Simulation summary

| Formula | Symmetry | Case | observed | Theory | Result |
|---|---|---|---|---|---|
| NaP2SbS6 | #4 | Se atom occupying a S lattice site (site 5 of 6), 1/24 substitution | - | r²SCAN | a-axis lattice constant 6.587 angstrom; lattice parameter b 7.700 angstrom; unit cell dimension c 9.447 angstrom; average distance from the dopant site to its nearest neighbor 2.220 angstrom; change in cell volume per atom 0.837 % |
| Hf4InN3 | P63/mmc | - | - | r²SCAN | a-axis lattice constant 3.210 angstrom; unit cell dimension c 25.34 angstrom |
| lanthanum bismuth oxide (La2BiO5) | #5 | - | - | r²SCAN | a-axis lattice constant 5.684 angstrom; lattice parameter b 17.01 angstrom; unit cell dimension c 5.613 angstrom |
| intermetallic FePdAl2 | #123 | Zn atom occupying an Al lattice site, 1/16 substitution | - | r²SCAN | a-axis lattice constant 2.936 angstrom; unit cell dimension c 5.897 angstrom; average nearest-neighbor distance at the 9-coordinate dopant site 2.572 angstrom; change in cell volume per atom 0.049 % |
| intermetallic FePd6In | #123 | Ru atom occupying a Fe lattice site, 1/4 substitution | - | r²SCAN | a-axis lattice constant 3.946 angstrom; unit cell dimension c 7.828 angstrom; average nearest-neighbor distance at the 12-coordinate dopant site 2.751 angstrom; change in cell volume per atom 0.371 % |
| intermetallic PtAu2 | #139 | Ni atom occupying a Pt lattice site, 1/9 substitution | - | r²SCAN | a-axis lattice constant 2.878 angstrom; unit cell dimension c 11.99 angstrom; average nearest-neighbor distance at the 12-coordinate dopant site 2.810 angstrom; change in cell volume per atom -0.836 % |
| barium strontium tungsten oxide (Ba2SrWO6) | #12 | - | - | HSE06 | a-axis lattice constant 10.42 angstrom; lattice parameter b 6.030 angstrom; unit cell dimension c 6.121 angstrom |
| GeSi8C | #160 | - | - | r²SCAN | a-axis lattice constant 3.728 angstrom; unit cell dimension c 45.93 angstrom |
| scandium carbide (Sc5C) | #166 | - | - | r²SCAN | a-axis lattice constant 3.310 angstrom; unit cell dimension c 40.93 angstrom |
| intermetallic MnFeCo2Ni4 | #12 | - | - | PBEsol | a-axis lattice constant 8.547 angstrom; lattice parameter b 4.924 angstrom; unit cell dimension c 4.953 angstrom |
| AgInGeS4 | I-4 | Cl substituting for S, 1 in 20 | - | HSE06 | a-axis lattice constant 5.948 angstrom; unit cell dimension c 10.07 angstrom; average nearest-neighbor distance at the 3-coordinate dopant site 2.741 angstrom; change in cell volume per atom 1.013 % |
| calcium silver germanide (CaAg2Ge2) | #139 | - | a = 4.33, c = 10.93 Å (ThCr2Si2 type) | r²SCAN | a-axis lattice constant 4.317 angstrom; unit cell dimension c 10.93 angstrom |
| ScSnTe | P4/nmm | - | - | r²SCAN | a-axis lattice constant 4.091 angstrom; unit cell dimension c 9.064 angstrom; density ρ 6.378 g/cc; mean nearest-neighbor separation 2.980 angstrom; minimum interatomic distance 2.892 angstrom |
| ordered Sc0.625In0.375N | #160 | Ti atom occupying an In lattice site (site 1 of 3), 1/9 substitution | - | r²SCAN | a-axis lattice constant 3.220 angstrom; unit cell dimension c 62.68 angstrom; average nearest-neighbor distance at the 6-coordinate dopant site 2.179 angstrom; change in cell volume per atom -0.967 % |
| ordered ScP0.5Sb0.5 | #12 | - | - | r²SCAN | a-axis lattice constant 6.776 angstrom; lattice parameter b 3.911 angstrom; unit cell dimension c 6.976 angstrom; density ρ 4.607 g/cc; mean nearest-neighbor separation 2.744 angstrom; mean P–neighbor distance (6 nearest neighbors) 2.687 angstrom |
| intermetallic Au3Ag7Zn | #143 | Cu atom occupying an Au lattice site, 1/9 substitution | - | r²SCAN | a-axis lattice constant 5.696 angstrom; unit cell dimension c 6.937 angstrom; average nearest-neighbor distance at the 10-coordinate dopant site 2.769 angstrom; change in cell volume per atom -0.998 % |
| Hf3Si2 | P4/mbm | Ir substituting for Si, 1 in 12 | - | r²SCAN | a-axis lattice constant 7.007 angstrom; unit cell dimension c 3.686 angstrom; average nearest-neighbor distance at the 9-coordinate dopant site 2.751 angstrom; change in cell volume per atom 0.898 % |
| Sr2Pd4PAs3 | #115 | Ge atom occupying an As lattice site (5-fold site), 1/12 substitution | - | r²SCAN | a-axis lattice constant 4.428 angstrom; unit cell dimension c 9.984 angstrom; average nearest-neighbor distance at the 5-coordinate dopant site 2.521 angstrom; change in cell volume per atom 0.067 % |
| IrCuIn4 | Fmmm | Ag substituting for Cu, 1 in 4 | - | PBEsol | a-axis lattice constant 9.301 angstrom; lattice parameter b 9.312 angstrom; unit cell dimension c 11.04 angstrom; average nearest-neighbor distance at the 10-coordinate dopant site 2.879 angstrom; change in cell volume per atom 1.417 % |
| chalcopyrite ZnGeAs2 | - | Ir atom occupying a Zn lattice site, 1/8 substitution | - | r²SCAN | a-axis lattice constant 5.702 angstrom; unit cell dimension c 11.11 angstrom; average nearest-neighbor distance at the 4-coordinate dopant site 2.355 angstrom; change in cell volume per atom 0.177 % |
| intermetallic Nb4Mo3Ru7 | #10 | W atom occupying a Mo lattice site (8-fold site), 1/6 substitution | - | r²SCAN | a-axis lattice constant 6.845 angstrom; lattice parameter b 2.991 angstrom; unit cell dimension c 10.77 angstrom; average nearest-neighbor distance at the 8-coordinate dopant site 2.601 angstrom; change in cell volume per atom 0.034 % |
| silver copper oxide (Ag3CuO2) | #166 | Zn atom occupying a Cu lattice site, 1/4 substitution | - | r²SCAN | a-axis lattice constant 6.980 angstrom; unit cell dimension c 7.216 angstrom; average nearest-neighbor distance at the 2-coordinate dopant site 1.818 angstrom; change in cell volume per atom 2.008 % |
| Heusler MnFe2Si | - | Zn atom occupying a Mn lattice site, 1/8 substitution | - | PBEsol | a-axis lattice constant 5.522 angstrom; average nearest-neighbor distance at the 8-coordinate dopant site 2.428 angstrom; change in cell volume per atom 0.111 % |
| CuPbAsO4 | #2 | - | - | r²SCAN | a-axis lattice constant 4.866 angstrom; lattice parameter b 5.845 angstrom; unit cell dimension c 7.996 angstrom |